Calculated properties

1. alpha-germanium nitride, (0001) biaxial strain, ε = +1.5%: DFT-LDA (remark: doubtful) harmonic mean of the directional hole effective masses 1.309 m₀, energy relative to the unstrained structure 5.772 meV/atom
2. CrBC (R-3m): PET-OMat-S (machine-learned potential) (remark: doubtful: it includes the strain energy of another functional's geometry) enthalpy of formation 0.34 eV atom⁻¹
3. PdTe2 (P-3m1), +1% uniaxial strain along [1-100]: DFT (PBEsol) mean lateral strain ε_lat -0.377 %
4. CeCuSiH (P3̄m1): SevenNet-l3i5+D3(BJ) (machine-learned potential) elastic stiffness constant C44 51.12 GPa, Poisson's ratio νH in the Hill approximation 0.322, longitudinal acoustic velocity (polycrystalline average) 5.116 km/s, polycrystalline transverse sound velocity 2.623 km/s, Debye temperature (elastic) 355.7 K
5. Pt₂Au (P3̄m1): EAM (force field) lowest zone-centre optic mode frequency (negative when imaginary) 41.18 cm⁻¹
6. Li₈HfO₆ (R3̄): DFT (PBE) average volume per atom 9.2 A^3/atom
7. Ba₂CaWS₆ (I4/m): DFT (PBEsol) (remark: doubtful: the gap is so narrow that the bands may be inverted) effective mass of electrons 0.39 m₀
8. Nb₂CoNiSi₂ (R3̄m): DFT (PBEsol) enthalpy of formation -0.19 eV atom⁻¹
9. InGa₂Sb₃ (P3m1): DFT-LDA (remark: doubtful) VRH shear modulus G 26.89 GPa, Hill-averaged Young's modulus 68.75 GPa, elastic stiffness constant C11 88.91 GPa, elastic stiffness constant C12 35.36 GPa, elastic stiffness constant C13 28.50 GPa, elastic stiffness constant C33 102.6 GPa
10. ScInN2 (R-3m), -1% biaxial strain in the (0001) plane: WC calculated Eg (direct) 2.316 eV
11. Ti₃CoSi₄ (Pmmm), under an applied pressure of 16 GPa: DFT (r2SCAN) magnetization M 0.23 μB per atom
12. ordered Si₁.₅Ge₀.₅C (P3m1): DFT-LDA D(E) averaged from about 0.2 eV below to about 0.2 eV above EF 0.173 states/eV per atom
13. Sm₃Ni₇As₂P₂ (C2/m): DFT (PBE) average volume per atom 15.2 A^3/atom
14. Zr₃Si₃N₈ (P6̄), in the Ge₃Si₃N₈ lattice: DFT (r2SCAN) (remark: doubtful) harmonic mean of the directional hole effective masses 0.760 m₀
15. zinc blende gallium nitride, [001] axis strained uniaxially by +1.6%: Tersoff (force field) lowest zone-centre optic mode frequency (negative when imaginary) 781.6 cm⁻¹
16. ordered Sn₀.₅Ge₀.₂₅Si₀.₂₅ (P2₁/m): DFT-LDA average volume per atom 26.5 A^3/atom